DFT results

| compound | system | method | remark | result |
|---|---|---|---|---|
| unsupported c-ZrO2(111) film (P-43m, 5 cation layers) | at +1.5% biaxial strain, bare, held to its symmetry | one-shot HSE06 on r2SCAN+rVV10 orbitals and geometries | not checked against measurements; keeps its phase only while its symmetry is held; the k-mesh can miss a band edge | IP (surface with the higher vacuum level) 7.59 eV; lower of the two faces' vacuum levels minus the valence band edge energy 7.51 eV; electron affinity (EA) at the higher-vacuum-level face 2.33 eV; EA (lower-vacuum-level face) 2.24 eV; calculated band gap (counting any surface states) 5.26 eV |
| CH2CNC adsorbed on Ru(0001) precovered with 7.9 CH per nm² | 1.02 nm² cell | r2SCAN+rVV10//rev-vdW-DF2 | the same calculation in rev-vdW-DF2 missed its lab check on clean surfaces; the layer rearranges into a lower form than its reference | ΔE_f (vs. CH4(g), NH3(g), H2(g)) 4.51 eV; ΔE_ads relative to the clean surface (positive = weaker adsorption) 0.37 eV |
| MoO(CH2CHCHCH2)/Mo(110) adsorption system | - | rev-vdW-DF2 | close to its periodic image, so may depend on the cell's size | intra-adsorbate Mo–C bond length 2.29 Å; intra-adsorbate Mo–H bond length 1.97 Å; intra-adsorbate Mo–O bond length 2.06 Å |
| 4-layer stack of InSe in AbbA CaaC BccB CbbC stacking | stacking notation starts at the bottom, capitals mark anions | optB86b-vdW | not checked against measurements | perpendicular separation of neighbouring atomic planes across the gap between layers 1 and 2 from the bottom 3.010 Å; perpendicular separation of neighbouring atomic planes across the gap between layers 2 and 3 from the bottom 3.006 Å; perpendicular separation of neighbouring atomic planes across the gap between layers 3 and 4 from the bottom 3.076 Å |
| a single Ru adatom on Ta(110) with In in a quarter of its top layer | - | PBEsol | the same calculation in r2SCAN+rVV10 missed its lab check on metal adatoms; the added element's arrangement is assumed | ΔE_ads from the free atom (negative = exothermic) -7.333 eV |
| interfacial Zr in the Cu(111)/Si3N4(0001) coincidence interface (beta polymorph of Si3N4) | area per solute 0.50 nm², supercell with 9:1 surface cells, rotation angle 0°, in-plane strains in Si3N4 of -0.3% and -0.3% | PBEsol | not checked against measurements; an idealized interface, with no sites tried inside the Si3N4 | segregation energy at the most stable site, relative to a substitutional site in bulk Cu (negative = favorable segregation) -1.26 eV |
| gaseous FeCl2(CO) | name: carbonyldichloroiron | ωB97X-D3(BJ) | - | zero-point vibrational energy (ZPVE) 0.251 eV; lowest harmonic frequency 45 cm-1; max. harmonic vib. freq. 2290 cm-1 |
| AlH3* dissociation to AlH2* + H* on the NiAl(110) surface exposing both Al and Ni | - | optB88-vdW//rev-vdW-DF2 | this method puts whole depositions too far uphill | reaction energy E_rxn, non-interacting separate adsorbates -0.12 eV |